r2SCAN run on NiAl (Pm-3m), Cu-O pair (Cu on Ni's site and O off-centre on a vacant Ni site), CsCl type structure, 108-site supercell, 3.30 Å apart, on lattice sites 4.05 Å apart, sharing 2 host neighbours, O beside 4 Al and 1 Ni (remark: not checked against measurements; may include binding to the vacancy beside O) finished: binding energy (positive for attraction) = -0.030 eV
rev-vdW-DF2 run on WF6 on the Si-terminated (112) surface of tetragonal WSi2 bearing 4.8 CH3 species per nm², simulation cell of 1.24 nm² in the surface plane (remark: this method missed its lab check on clean surfaces; it binds differently on the clean surface) finished: ΔE_ads relative to the clean surface (positive = weaker adsorption) = 0.49 eV
r2SCAN with semicore states run on amorphous gallium-zinc oxide (1:1 Ga:Zn), O atom (bonded to 3 Ga at 1.83 to 1.98 Å), pristine, quenched model 8 (remark: such values missed their lab check; a learned potential made the glass) finished: ¹⁷O quadrupolar coupling constant C_Q = 4.58 MHz
optB88-vdW//rev-vdW-DF2 run on CO2 adsorbed on Ir(211) precovered with 9.1 O per nm², 1.09 nm² cell (remark: the same calculation in rev-vdW-DF2 missed its lab check on clean surfaces; the layer has a lower arrangement that the search missed; the search may have missed a lower arrangement of the layer) finished: adsorption energy, with more negative values meaning stronger binding = -0.30 eV
r2SCAN run on α-Al2O3 (R-3c), Si on Al's site next to interstitial O, charge +1, C1 symmetry, local vibrational mode: the 2nd highest of 2, shared by the defect's O and Si (remark: its lab check passed, but had no case like this) finished: harmonic frequency = 935 cm-1, ω_harm (defect ²⁸Si → ³⁰Si) = 924 cm-1, ¹⁸O-labelled mode wavenumber in the harmonic approximation (label replacing the ¹⁶O of the defect) = 928 cm-1
r2SCAN+rVV10 run on lone titanium adatom on a hexagonal BN monolayer (remark: this method missed its lab check on metal adatoms) finished: E_b of the adatom relative to the free atom (negative = bound) = -0.829 eV
ωB97X-D3(BJ) run on gas-phase reaction GaF2I + HI → GaFI2 + HF finished: length of the new gallium–iodine bond in the first reaction product = 2.43 Å, Mayer bond index for the Ga-I bond formed in the first product = 1.19, Hirshfeld atomic charge of gallium in product 1 = 0.46 e, H-F bond length in the second product (bond formed by the reaction) = 0.93 Å, BO_Mayer(H–F) of the new bond in product 2 = 0.97
r2SCAN run on hexagonal ZrB2 (P6/mmm), Rh_i center (remark: not checked against measurements; may not be converged with the cell's size; it pushes an atom of B off its site) finished: solution energy of Rh relative to bulk Rh = 7.34 eV
LAK on r2SCAN geometries run on amorphous indium-zinc oxide (5:1 In:Zn), In atom (bonded to 5 O; 3.51 Å from the defect) at interstitial H (charge -1; as H on metal; nearest metals In at 1.9 Å, In at 2.0 Å, Zn at 2.7 Å, In at 2.9 Å and In at 3.5 Å) (remark: such values missed their lab check, which had only other elements; a learned potential made the glass; usually not the lowest form at this charge; includes a lasting rearrangement of the glass; the sign means little, as η is near 1) finished: ¹¹⁵In NMR quadrupolar coupling parameter C_Q = -96 MHz
PW6B95-D3(BJ)//ωB97X-D3(BJ) run on gas-phase protolysis W((CH3)3CN)2(N(CH3)2)2 + CH3OH → W((CH3)3CN)2(N(CH3)2)(CH3O) + HN(CH3)2 (remark: the same calculation in ωB97M-V missed its lab check on transition metals' reaction enthalpies) finished: H(products) − H(reactants) at 298 K = -26.0 kJ mol⁻¹
HSE06 run on wurtzite AlN (P63mc), nearest-neighbor Si_Al–Ti_Al pair, most favourable atomic arrangement for each defect charge (remark: not checked against measurements) finished: hydrostatic strain-induced shift in formation energy for charge state q = 0 at ΔV/V = -1.5% = 65 meV, hydrostatic strain-induced shift in formation energy for charge state q = 0 at ΔV/V = +1.5% = -66 meV, change in defect formation energy at -2% biaxial strain in the (001) plane for charge state 0 = 278 meV, change in defect formation energy at +2% biaxial strain in the (001) plane for charge state 0 = -281 meV, ΔE_form (-1% strain, uniaxial stress ∥ [100], q = 0, most stable orientation) = 36 meV, ΔE_form (+1% strain, uniaxial stress ∥ [100], q = 0, most stable orientation) = -72 meV
HISS run on interstitial nitrogen near the interface of SiO2 on Si3N4, 1.2 Å from interface 1 in a-SiO2, bonded to 1 N for q = +3 and to 3 Si for q = -3, E_F at the VBM of a-Si3N4, relative to N2 molecules (remark: one site in one model; the defect moves or rebonds away from this site; not checked against measurements) finished: formation energy for a defect charge of 0 = 2.74 eV